DFT results

Q: What does r²SCAN give for an O atom (bonded to 2 Ga and 1 Zn; 2.84 Å from the defect) at an O vacancy (charge +2; the missing O was bonded to 2 In and 1 Ga; nearest metals In at 2.1 Å, In at 2.5 Å, Ga at 2.6 Å, Ga at 3.2 Å and Zn at 3.6 Å) in amorphous InGaZnO4 of low density (5.53 g/cm³) (remark: such values missed their lab check; a learned potential made the glass; includes a lasting rearrangement of the glass)?
A: The ¹⁷O quadrupole coupling constant (C_Q) is 3.86 MHz and the electric field gradient asymmetry parameter is 0.44.